Computed values

- LaCu$_{2}$ [P6/mmm, no. 191], (11-20) facet, 8.6 Å film: DFT (PBEsol) surface energy 1.30 J/m2
- TiNbC$_{2}$ [P4/mmm, no. 123], (110) facet, 8.8 Å film: DFT (PBEsol) surface energy 1.67 J/m2